Calculated properties

BaNi3O6 in P-31m / DFT (r2SCAN) / magnetic moment 0.00 μB per atom
Au2BaS4Sn in C222_1, No. 20 / hybrid DFT (HSE06) / calculated least direct gap 1.81 eV
C5N10Sc2Zn2 in P-1, No. 2 / DFT (PBE) / density 2.87 g/cm³ / energy above competing phases 57 meV/atom / cohesive energy 5.78 eV/atom
BaLu2O4 in P21/m / DFT (r2SCAN) / density 7.57 g/cm³ / energy above competing phases 46 meV/atom / cohesive energy 6.68 eV/atom
F6K2MnPd in P4/mmm, No. 123 / r2SCAN+U / magnetic moment 0.00 μB per atom
LuO5PSr in C2/c, No. 15 / hybrid DFT (HSE06) / calculated least direct gap 5.19 eV
8H hexagonal perovskite Ba2CrO6Ta / r2SCAN+U / magnetic moment 0.00 μB per atom
Be2CeCo2 in I4/mmm, No. 139 / DFT (PBE) / volume 13.3 Å³ per atom